formula & symmetry & system & theory & remark & enthalpy of formation [eV per atom] \\
\hline
C6H6BrN & P21/m & - & vdW-DF2 & doubtful: it includes the strain energy of another functional's geometry & -0.14 \\
IrPtRh4Ni2Al8 & Imm2 & - & SOGGA & - & -0.91 \\
CaAgPb2 & P4/nmm & - & SOGGA & - & -0.27 \\
SnGe3S4 & Pmmm & - & r²SCAN & - & -0.19 \\
Cd2Hg2SeTe3 & Ima2 & - & r²SCAN & - & -0.39 \\
CuAlSnSe4 & Imma & - & GGA-PBEsol & - & -0.51 \\
ZnIn3AsSe4 & P1 & P1-ordered, unlike-pair fraction 44% & HSE & - & -0.64 \\
V2MoS4Se2 & P-6m2 & - & HSE & doubtful: it includes the strain energy of another functional's geometry & -0.92 \\
RuPt6Ni & P4/mmm & - & AM05 & doubtful: it includes the strain energy of another functional's geometry & 0.01 \\
RuPd3Ir2Si3 & Cm & - & HSE & doubtful: it includes the strain energy of another functional's geometry & -0.63 \\
L10 NiFe & - & - & GGA-PBEsol & - & -0.05 \\
ScAg3 & P4/nmm & - & MS-B86bl & doubtful: it includes the strain energy of another functional's geometry & -0.08 \\
WV2S4Se2 & P-6m2 & - & mBEEF & doubtful: it includes the strain energy of another functional's geometry & -0.76 \\
ZnSnO3 & Amm2 & - & RPA@r2SCAN & doubtful: it includes the strain energy of another functional's geometry & -1.53 \\
CsClF6 & R-3m & - & GGA-PBEsol & - & -1.31 \\
Mn2CrTiS6 & R3 & - & SevenNet-0 (machine-learned potential) & not the ground state & -0.80 \\
TiGaBr6 & R-3 & - & optB88-vdW & - & -1.36 \\
RbPbGeO3F & P-6m2 & - & r²SCAN & - & -1.72 \\
BaPdSn2 & Cmcm & - & HSE & - & -0.79 \\
Pd3Ag2Sb & Cmmm & - & r²SCAN & - & -0.23 \\
MgSnH6 & P312 & - & HSE & - & 0.21 \\
Rh7In & Fm-3m & - & GGA-PBEsol & - & -0.07 \\
CuIn3Bi3 & Fmm2 & - & GGA-PBEsol & - & 0.10 \\
InGa3PSb3 & Amm2 & - & GGA-PBEsol & - & -0.13 \\
Sc2CoAlO6 & R3 & - & r²SCAN & - & -3.05 \\
BaLaNS & Pca21 & - & r²SCAN & - & -1.90 \\
W2VSe4Te2 & P3m1 & - & HSE06+D3(BJ) & doubtful: it includes the strain energy of another functional's geometry & -0.44 \\
ordered Sn0.5Si0.5O2 & P312 & P312-ordered, unlike-pair fraction 88% & MACE-MPA-0+D3(BJ) (machine-learned potential) & - & -2.20 \\
ScBi3Se4Te2 & Cm & - & r2SCAN+D3(BJ) & doubtful: it includes the strain energy of another functional's geometry & -0.70 \\
La4RuAu3 & Pmm2 & - & r²SCAN & - & -0.75 \\
VRhTe & F-43m & - & SOGGA & - & -0.13 \\
GeSn2S3Se3 & R3 & - & MACE-MPA-0 (machine-learned potential) & doubtful: it includes the strain energy of another functional's geometry & -0.27 \\